{"compound": "Ti4Al2O", "space_group": "P-3m1", "method": "DFT-r2SCAN", "compression modulus [GPa]": 139}
{"compound": "α-Zn3P2", "space_group": "P42/nmc", "method": "DFT-r2SCAN", "compression modulus [GPa]": 74}
{"compound": "cubic CTi2", "method": "DFT-r2SCAN", "compression modulus [GPa]": 148}
{"compound": "Cu2Te6TiTl2Zr", "space_group": "C2/m, #12", "method": "DFT-r2SCAN", "compression modulus [GPa]": 33}
{"compound": "B3TiW", "space_group": "Cmcm, #63", "method": "DFT-r2SCAN", "compression modulus [GPa]": 306}
{"compound": "LuRu2Ga", "space_group": "Fm-3m", "method": "DFT-r2SCAN", "compression modulus [GPa]": 170}
{"compound": "Al4C5Zr2", "space_group": "R-3m, #166", "method": "DFT-r2SCAN", "compression modulus [GPa]": 193}
{"compound": "C4TaV5", "space_group": "C2/m, #12", "method": "DFT-r2SCAN", "compression modulus [GPa]": 244}
{"compound": "Al6HfNi6Ta5", "space_group": "Cm, #8", "method": "DFT-r2SCAN", "compression modulus [GPa]": 191}
{"compound": "Ga2NTa5", "space_group": "I4/mmm, #139", "method": "DFT-r2SCAN", "compression modulus [GPa]": 204}
{"compound": "CdHf7Sn2Ti2", "space_group": "P4/mmm, #123", "method": "DFT-r2SCAN", "compression modulus [GPa]": 109}
{"compound": "anti-CdI2-type CTa2", "method": "DFT-r2SCAN", "compression modulus [GPa]": 273}